Density, by material and method

### EuEr2S4 (Pnma)
| source | value | notes |
|---|---|---|
| lab | 6.18 g/cm³ | CaFe2O4 type, single crystal, X-ray |
| r2SCAN meta-GGA | 6.2 g/cm³ | calculated |

### EuBr2 (P4/n)
| source | value | notes |
|---|---|---|
| lab | 5.44 g/cm³ | - |
| r²SCAN+rVV10 | 5.65 g/cm³ | calculated |

### BaLu2Se4 (Pnma)
| source | value | notes |
|---|---|---|
| lab | 6.97 g/cm³ | CaFe2O4 type, X-ray |
| r²SCAN+rVV10 | 6.94 g/cm³ | calculated |
| r2SCAN meta-GGA | 6.83 g/cm³ | calculated |

### RhTe2 (P-3m1)
| source | value | notes |
|---|---|---|
| lab | 8.26 g/cm³ | X-ray density |
| DFT-LDA | 8.67 g/cm³ | calculated |

### Yb3Ge5 (P-62m)
| source | value | notes |
|---|---|---|
| lab | 8.77 g/cm³ | Th3Pd5 type, X-ray diffraction |
| r2SCAN meta-GGA | 8.56 g/cm³ | calculated |

### In2Mo15Se19 (R-3c)
| source | value | notes |
|---|---|---|
| lab | 6.59 g/cm³ | rhombohedral, directly measured density |
| r2SCAN meta-GGA | 6.49 g/cm³ | calculated |

### NH4V3O8 (P21/m)
| source | value | notes |
|---|---|---|
| lab | 3.03 g/cm³ | powder |
| r²SCAN+rVV10 | 3.08 g/cm³ | calculated |

### SnTe3O8 (Ia-3)
| source | value | notes |
|---|---|---|
| lab | 6.02 g/cm³ | cubic, experimental density |
| r2SCAN meta-GGA | 5.86 g/cm³ | calculated |
| HSE06 hybrid DFT | 5.75 g/cm³ | calculated |
| HSEsol | 6.08 g/cm³ | calculated |
| HSE06+D3 | 6.21 g/cm³ | calculated |